Task: estimate the CCSD(T)//ωB97X-D3(BJ) result for the gas-phase dissociative electron attachment e⁻ + IrCl2(NH2) → IrCl(NH2)⁻ + Cl (remark: not checked against measurements).
Answer: thermochemical threshold energy at 0 K 0.92 eV

Q: What does r2SCAN-D4//ωB97X-D3(BJ) give for the OH⁻ + RuO fragmentation channel in DEA to gaseous RuO(OH) (remark: not checked against measurements; a ground state's spin is unsure)?
A: The thermochemical threshold energy at 0 K is 1.93 eV.

Q: What does PBE0-D3(BJ)//ωB97X-D3(BJ) give for dissociative electron ionisation of an isolated MnO molecule into Mn⁺, neutral O and 2 outgoing electrons (remark: not checked against measurements)?
A: The thermochemical threshold energy at 0 K is 11.09 eV.

Task: estimate the PBE0-D3(BJ)//ωB97X-D3(BJ) result for the gas-phase dissociative electron attachment e⁻ + GeMe2(OMe)2 → GeMe2(OMe) + OCH3⁻ (remark: not checked against measurements).
Answer: thermochemical threshold energy at 0 K 2.44 eV